crystal; case; theory; remark; result
amorphous InGaZnO4; "O atom (bonded to 2 Ga and 2 Zn; 4.00 Å from the defect) at interstitial H (charge -1; as H on metal; nearest metals In at 1.8 Å, In at 1.8 Å, Ga at 2.7 Å, Ga at 3.1 Å and In at 3.2 Å)"; LAK on r2SCAN geometries; "such values missed their lab check; a learned potential made the glass; usually not the lowest form at this charge"; quadrupole coupling C_Q of ¹⁷O 2.97 MHz
amorphous indium gallium zinc oxide with an atomic ratio of In:Ga:Zn = 4:2:3; "O atom (bonded to 2 In, 1 Ga and 1 Zn; 3.22 Å from the defect) at interstitial H (charge +1; as a hydroxyl; nearest metals Zn at 2.3 Å, Zn at 2.4 Å, In at 2.7 Å, In at 2.8 Å and Ga at 2.9 Å)"; DFT-r2SCAN; "such values missed their lab check; a learned potential made the glass; the structure isn't a minimum in HSE06; includes a lasting rearrangement of the glass"; "quadrupole coupling C_Q of ¹⁷O 1.94 MHz; field-gradient asymmetry η 0.43"